Calculated properties

- NbZr₃C₄ [Pmmm, no. 47], at the lattice parameters of NbTi₃C₄: PBEsol density of states within about 0.2 eV of the Fermi energy 0.235 states/eV per atom
- NiIr7 [Fm-3m]: vdW-DF2 density of states within about 0.2 eV of the Fermi energy 1.206 states/eV per atom, spin polarization near the Fermi level 0.13 %, largest on-site spin moment 0.706 μ_B
- CuSnSbTe [R3m, no. 160]: vdW-DF-cx density of states within about 0.2 eV of the Fermi energy 0.157 states/eV per atom, avg. Fermi velocity v_F 4.930 10⁵ m/s
- AuGeAs₂ [C2/m, no. 12], +0.75% (010) biaxial strain: optB88-vdW density of states within about 0.2 eV of the Fermi energy 0.373 states/eV per atom, avg. Fermi velocity v_F 8.505 10⁵ m/s
- W₆AlGe [Pm3̄, no. 200]: LDA density of states within about 0.2 eV of the Fermi energy 0.449 states/eV per atom
- ZrPdAuSn [F4̄3m, no. 216]: WC density of states within about 0.2 eV of the Fermi energy 0.413 states/eV per atom, avg. Fermi velocity v_F 6.095 10⁵ m/s
- Ge7C [Pm]: PBEsol density of states within about 0.2 eV of the Fermi energy 0.117 states/eV per atom, G_H 51.75 GPa, Hill Young's modulus E_H 127.7 GPa, ν_H 0.234, Vickers hardness (empirical model) 7.814 GPa, longitudinal wave speed c_L in a polycrystal 5.211 km s⁻¹
- Ta₂V₃Ge [R3̄m, no. 166]: r²SCAN+SOC density of states within about 0.2 eV of the Fermi energy 0.931 states/eV per atom
- RuSn2 [I4/mcm]: HISS density of states within about 0.2 eV of the Fermi energy 0.422 states/eV per atom
- Zr₂BS [P6₃/mmc, no. 194]: rSCAN density of states within about 0.2 eV of the Fermi energy 0.402 states/eV per atom
- SrZnGa [P6₃/mmc, no. 194]: vdW-DF3-opt1 density of states within about 0.2 eV of the Fermi energy 0.684 states/eV per atom
- V2AlC [R3m]: rVV10 density of states within about 0.2 eV of the Fermi energy 0.563 states/eV per atom, avg. Fermi velocity v_F 3.083 10⁵ m/s, E − E(P63/mmc) 14.09 meV atom⁻¹
- NbWS₂Te₂ [P3m1, no. 156]: HSE06 density of states within about 0.2 eV of the Fermi energy 0.489 states/eV per atom
- Zr₃SiC [Pm3̄m, no. 221]: HSE06 density of states within about 0.2 eV of the Fermi energy 0.600 states/eV per atom
- tetragonal diplatinum silicide, -2.4% (100) biaxial strain: MS1 density of states within about 0.2 eV of the Fermi energy 0.282 states/eV per atom, avg. Fermi velocity v_F 8.799 10⁵ m/s, strain energy 14.63 meV atom⁻¹, average in-plane stress (tensile positive) -6.692 GPa
- LaCaAuAg [F4̄3m, no. 216], at the lattice parameters of SrCaAuAg: LDA density of states within about 0.2 eV of the Fermi energy 0.718 states/eV per atom, avg. Fermi velocity v_F 4.526 10⁵ m/s
- SnTiTe₄ [P2/m, no. 10], at 1.5 gigapascals: rVV10 density of states within about 0.2 eV of the Fermi energy 0.607 states/eV per atom
- HfFe₅ [Cmmm, no. 65]: PBEsol density of states within about 0.2 eV of the Fermi energy 0.601 states/eV per atom, spin polarization near the Fermi level -4.64 %, G_H 74.42 GPa, Hill Young's modulus E_H 197.9 GPa, largest on-site spin moment 2.270 μ_B, ν_H 0.330
- FePd₂Cu [P4/mmm, no. 123]: TM density of states within about 0.2 eV of the Fermi energy 0.613 states/eV per atom, avg. Fermi velocity v_F 4.783 10⁵ m/s, spin polarization near the Fermi level -50.02 %, largest on-site spin moment 3.045 μ_B
- La₃AlS [Pm3̄m, no. 221]: HSE06 density of states within about 0.2 eV of the Fermi energy 0.422 states/eV per atom, G_H 30.45 GPa, Hill Young's modulus E_H 77.45 GPa, C11 142.6 GPa, C12 13.59 GPa, C44 17.44 GPa
- Al3Y [Pm-3m], on the lattice of Mg3Y: TM density of states within about 0.2 eV of the Fermi energy 0.553 states/eV per atom
- PtCu [Pm3̄m, no. 221]: HSE06 density of states within about 0.2 eV of the Fermi energy 0.590 states/eV per atom, avg. Fermi velocity v_F 5.102 10⁵ m/s
- SnMoTe₄ [P6̄m2, no. 187], at the lattice parameters of TiMoTe₄: rMS-RPBEl density of states within about 0.2 eV of the Fermi energy 0.346 states/eV per atom
- Sr₂RuZnO₆ [I4/m, no. 87]: PBEsol+SOC density of states within about 0.2 eV of the Fermi energy 0.432 states/eV per atom, largest on-site spin moment 1.224 μ_B, maximum absolute site-resolved orbital moment m_orb 0.059 μ_B
- rock-salt tantalum monocarbide, ε_[111] = -1.5%, uniaxial: LDA density of states within about 0.2 eV of the Fermi energy 0.304 states/eV per atom, avg. Fermi velocity v_F 9.613 10⁵ m/s, strain energy 3.311 meV atom⁻¹, uniaxial stress (+ tensile, − compressive) -6.749 GPa
- ZrAlC2 [P4/mmm]: r²SCAN-L density of states within about 0.2 eV of the Fermi energy 0.622 states/eV per atom, avg. Fermi velocity v_F 4.437 10⁵ m/s
- LaSc₃S₄ [Pm3̄m, no. 221], (001) biaxial strain, ε_∥ = +1.5%, ε_⊥ = 0: MS2 density of states within about 0.2 eV of the Fermi energy 0.593 states/eV per atom
- Zr2ZnN [Cmcm]: vdW-DF3-opt1 density of states within about 0.2 eV of the Fermi energy 0.497 states/eV per atom
- Sc₃Zn [I4/mmm, no. 139]: AM05 density of states within about 0.2 eV of the Fermi energy 1.653 states/eV per atom, avg. Fermi velocity v_F 1.763 10⁵ m/s
- BaGa₃Sn [I4mm, no. 107]: r²SCAN density of states within about 0.2 eV of the Fermi energy 0.233 states/eV per atom
- Zr₃Te [Pm3̄n, no. 223], at the lattice parameters of Ti₃Te: r²SCAN density of states within about 0.2 eV of the Fermi energy 1.076 states/eV per atom
- WC-type zirconium monosulfide, +2% (101̄0) biaxial strain: LDA density of states within about 0.2 eV of the Fermi energy 0.119 states/eV per atom, strain energy 11.89 meV atom⁻¹, average in-plane stress (tensile positive) 5.702 GPa